According to PBEsol, Ta4Nb3VW4Mo4 in Amm2 has a density of states within about 0.4 eV of the Fermi level of 0.711 states/eV per atom and an energy of mixing from TaNbWMo and TaVWMo in the Cmmm structure of 6.614 meV/atom.
At the rMS-RPBEl level, a sheet of Ta3Te2 in I4/mmm (1 layer) shows a calculated band gap of 0.00 eV.
At the N12-SX level, sulfur incorporated on the oxygen sublattice (3-fold site) in RbLiZnO2 in C2/m (8.33% S) shows a calculated widest gap near the Fermi level of 3.787 eV and a calculated gap between filled and empty levels of 3.787 eV.
At the PBEsol level, Rh4Ni in R-3m shows a lattice constant a of 2.653 Å, a lattice constant c of 31.95 Å, a density of 12.03 g/cm³, a mean distance to the nearest neighbour of 2.593 Å and a shortest distance between two atoms of 2.553 Å.